We ran ωB97M-V/SMD//B3LYP-D4 with 12 explicit outer waters and a learned potential's vibrations on the aqueous conversion of [TiO(C5H7O2)2(H2O)] (octahedral, singlet, ligand bound by 4 carbonyl O) to [TiO(C5H7O2)2] (square pyramidal, singlet, ligand bound by 4 carbonyl O) (balanced by liquid water; ligand, in any protonation state: acetylacetonate) (remark: not checked against measurements; unsure by about 10 kJ/mol) and found that its standard Gibbs energy change at 25 °C is 11.0 kJ mol⁻¹. When the aqueous conversion of [FeBr(H2O)5]⁺ (octahedral, quintet) to [FeBr(H2O)4]⁺ (trigonal bipyramidal, quintet) (balanced by liquid water) is calculated with PBE0-D3(BJ)/SMD//B3LYP-D4 with no outer waters (remark: not checked against measurements), the standard Gibbs energy change at 25 °C is 6.3 kJ mol⁻¹. When the aqueous conversion of [Hf(C2H2O3)(H2O)6]²⁺ (dodecahedral, singlet, ligand bound by 1 alcohol O and 1 carboxyl O) to [Hf(C2H3O3)(OH)(H2O)5]²⁺ (dodecahedral, singlet, ligand bound by 1 alcohol OH and 1 carboxyl O, protonated at coordinated alcohol O) (balanced by liquid water; ligand, in any protonation state: glycolate) is calculated with PBE0-D3(BJ)/SMD//B3LYP-D4 with no outer waters (remark: not checked against measurements), the standard Gibbs energy change at 25 °C is 5.7 kJ mol⁻¹. When the aqueous conversion of [Ni(C3H4N2)2(OH)(H2O)3]⁺ (octahedral, triplet, ligand bound by 2 ring N, protonated at ring N ×2) to [Ni(C3H3N2)(C3H4N2)(H2O)4]⁺ (octahedral, triplet, ligand bound by 2 ring N, protonated at ring N) (balanced by liquid water; ligand, in any protonation state: pyrazole) is calculated with ωB97M-V/SMD//B3LYP-D4 with no outer waters (remark: not checked against measurements), the standard Gibbs energy change at 25 °C is -2.9 kJ mol⁻¹. When the aqueous conversion of [Cu(C5H10NO2S)(H2O)3]⁺ (octahedral, doublet, ligand bound by 1 amine N, 1 carboxyl O and 1 thioether S) to [Cu(C5H10NO2S)(H2O)4]⁺ (octahedral, doublet, ligand bound by 1 amine N and 1 carboxyl O) (balanced by liquid water; ligand, in any protonation state: L-methioninate) is calculated with PBE0-D3(BJ)/SMD//B3LYP-D4 with no outer waters (remark: not checked against measurements), the standard Gibbs energy change at 25 °C is 19.8 kJ mol⁻¹. We ran ωB97M-V/SMD//B3LYP-D4 with no outer waters on the aqueous conversion of [WO(C6H6O7)(OH)(H2O)] (distorted octahedral, doublet, ligand bound by 1 alcohol OH and 2 carboxyl O, protonated at carboxyl O and coordinated alcohol O) to [W(C6H6O7)(OH)3(H2O)] (octahedral, doublet, ligand bound by 1 alcohol O and 1 carboxyl O, protonated at carboxyl O ×2) (balanced by liquid water; ligand, in any protonation state: citrate) (remark: not checked against measurements) and found that its standard Gibbs energy change at 25 °C is 13.3 kJ mol⁻¹. When the aqueous conversion of [Nb(C6H4O2)(C6H5O2)(OH)2(H2O)] (distorted octahedral, singlet, ligand bound by 3 phenolic O, protonated at phenolic O) to [Nb(C6H4O2)2(OH)(H2O)2] (pentagonal bipyramidal, singlet, ligand bound by 4 phenolic O) (balanced by liquid water; ligand, in any protonation state: catecholate) is calculated with r²SCAN-D4/SMD//B3LYP-D4 with no outer waters (remark: not checked against measurements), the standard Gibbs energy change at 25 °C is 2.9 kJ mol⁻¹. We ran r²SCAN-D4/SMD//B3LYP-D4 with no outer waters on the aqueous conversion of [Sc(C2H5O7P2)(H2O)4] (pentagonal bipyramidal, singlet, ligand bound by 3 phosphoryl O, protonated at alcohol O and phosphoryl O) to [Sc(C2H5O7P2)(H2O)6] (square antiprismatic, singlet, ligand bound by 2 phosphoryl O, protonated at alcohol O and phosphoryl O) (balanced by liquid water; ligand, in any protonation state: 1-hydroxyethane-1,1-diphosphonate) (remark: not checked against measurements) and found that its standard Gibbs energy change at 25 °C is 15.0 kJ mol⁻¹. We ran r²SCAN-D4/SMD//B3LYP-D4 with no outer waters on the aqueous conversion of [Ce(H3SiO4)2(H2O)6]²⁺ (dodecahedral, singlet, ligand bound by 2 O, protonated at O ×6) to [Ce(H3SiO4)2(H2O)5]²⁺ (dodecahedral, singlet, ligand bound by 2 O and 1 OH, protonated at O ×5 and coordinated O) (balanced by liquid water; ligand, in any protonation state: silicate) (remark: not checked against measurements) and found that its standard Gibbs energy change at 25 °C is 11.7 kJ mol⁻¹. When the aqueous conversion of [Ca(H2SiO4)(H2O)6] (capped octahedral, singlet, ligand bound by 1 O, protonated at O ×2) to [Ca(H3SiO4)(OH)(H2O)6] (dodecahedral, singlet, ligand bound by 1 O, protonated at O ×3) (balanced by liquid water; ligand, in any protonation state: silicate) is calculated with ωB97M-V/SMD//B3LYP-D4 with no outer waters (remark: not checked against measurements), the standard Gibbs energy change at 25 °C is 6.6 kJ mol⁻¹. We ran ωB97M-V/SMD//B3LYP-D4 with 12 explicit outer waters and a learned potential's vibrations on the aqueous conversion of [Bi(C3H4N2)2(H2O)6]³⁺ (square antiprismatic, singlet, ligand bound by 2 ring N, protonated at ring N ×2) to [Bi(C3H4N2)2(H2O)5]³⁺ (pentagonal bipyramidal, singlet, ligand bound by 2 ring N, protonated at ring N ×2) (balanced by liquid water; ligand, in any protonation state: pyrazole) (remark: not checked against measurements; unsure by about 10 kJ/mol) and found that its standard Gibbs energy change at 25 °C is 27.0 kJ mol⁻¹. We ran r²SCAN-D4/SMD//B3LYP-D4 with no outer waters on the aqueous conversion of [Fe(CH2N5)2(H2O)4] (octahedral, quintet, ligand bound by 2 ring N) to [Fe(CH2N5)2(H2O)3] (trigonal bipyramidal, quintet, ligand bound by 2 ring N) (balanced by liquid water; ligand, in any protonation state: 5-aminotetrazolate) (remark: not checked against measurements) and found that its standard Gibbs energy change at 25 °C is 5.3 kJ mol⁻¹.